crystal & symmetry & system & method & result \\
\hline
Ag3SiS4 & I-42m & - & r2SCAN & phonon-limited resistivity at 300 K along the best direction in r2SCAN 185.93 μΩ cm; ratio of the highest to the lowest resistivity by direction in r2SCAN 1.79; phonon-limited resistivity at 77 K by Ziman's formula in r2SCAN 43.34 μΩ cm; rise of the phonon-limited resistivity with temperature at 300 K in r2SCAN 0.360 % per K; Drude lifetime of the electrons at 300 K in r2SCAN 5.2 fs; plasma energy in r2SCAN 2.07 eV \\
Y3CoO6 & R-3 & (0001) slab, nonmagnetic calculation & r2SCAN & surface energy 1.48 J/m2 \\
Y2MgSe4 & Fd-3m & - & derived from AMSET without the carriers' screening of phonons (r²SCAN's bands fitted to HSE06's, with spin-orbit coupling), and from the phonons' Boltzmann equation (r²SCAN) & peak figure of merit with electrons at 600 K for the lattice scaled from 300 K 0.053 \\
NaGdTi2O6 & Pmc21 & - & r²SCAN+U & shear modulus 88 GPa; Young's modulus 225 GPa \\